Simulation summary

Crystal & Symmetry & System & Functional & Remark & Result \\
\hline
monoclinic HfO2 & P21/c & La on Hf's site, charge 0, spin 1/2, about C1 symmetry, nucleus: O with 2 Hf at 2.04 to 2.10 Å, 1 O at 2.10 Å and 1 La at 2.36 Å, with the most spin & HSE06 hybrid DFT & - & isotropic ¹⁷O hyperfine coupling a -56.0 MHz; axial ¹⁷O hyperfine coupling b (A∥ = a + 2b) -81.0 MHz; quadrupole coupling eQVzz/h of ¹⁷O -8.18 MHz; field-gradient asymmetry η 0.33; net spin on the atom (in its Voronoi cell) 0.488 electrons; net s spin on the atom (in its PAW sphere) 0.010 electrons \\
amorphous InGaZnO$_{4}$ (a-InGaZnO$_{4}$) & - & O atom (neighbours Ga at 1.83 Å (which has 4 O), Zn at 2.02 Å (5 O), In at 2.06 Å (5 O)), defect-free, melt-quenched sample 5, broadened by 1 eV, energy scale aligned to the experimental peak of ZnO & r²SCAN with half a core hole & such values missed their lab check; a learned potential made the glass & onset of the O K-edge absorption (where the cross-section reaches 0.25 Mb) 531.51 eV; centroid of the O K-edge absorption (over 528 to 548 eV) 538.73 eV; peak energy of the O K-edge absorption (1st of 2 peaks) 533.1 eV; peak energy of the O K-edge absorption (2nd of 2 peaks) 538.4 eV \\